1. Ta4Ni7Al4 (P-43m, no. 215): r²SCAN calculated E_g 0.0 eV